Calculated properties

## SnCdAg$_2$S$_4$ in Pmn2$_1$, no. 31, temperature: 600, bands: hse06, doping: 19
Boltzmann transport at a constant relaxation time (r²SCAN's bands fitted to HSE06's, with spin-orbit coupling) results
Seebeck coefficient at 600 K and an electron concentration of 10¹⁹ cm⁻³ in the constant relaxation time approximation: -178 μV K⁻¹
conductivity mass of electrons (n = 10¹⁹ cm⁻³, T = 600 K): 0.21 m₀
N$_v$*K* (n-type, 10¹⁹ cm⁻³, 600 K): 0.8
maximum n-type power factor at 600 K (τ = 10 fs): 4.5 μW/(cm K²)
best-axis power factor S²σ at optimal electron doping at 600 K for a relaxation time of 10 fs: 4.7 μW/(cm K²)
n-type power factor anisotropy at 600 K (best-axis peak over worst-axis value at the same doping): 1.1

## Au$_2$HgSiTeSe$_3$ in Cm, no. 8
DFT-r2SCAN results
λ (r2SCAN, 0.1 holes/atom): 0.41
logarithmic average frequency of the Eliashberg function α²F(ω) from r2SCAN with 0.1 doped holes per atom: 5.3 meV
superconducting critical temperature T$_c$ at a hole doping of 0.1 per atom (anisotropic theory, r2SCAN): 0.3 K
superconducting critical temperature T$_c$ at a hole concentration of 0.1 per atom in r2SCAN: 0.2 K

## ZrRh$_2$Si (210) in Pnma, no. 62
DFT-r2SCAN results
surface energy per unit area: 2.13 J m-2

## ZrNbC2 in R-3m, wavelength: 633, thickness: 10
DFT-PBEsol results
plasma energy (minimum over polarisation directions): 5.42 eV
ratio of the two largest principal plasma energies (smaller/larger): 0.93
reflectance at 633 nm: 30 %
plasmonic FOM (−Re ε/Im ε) at 633 nm: 0.00
lightness L*: 66
colour coordinate a*: -3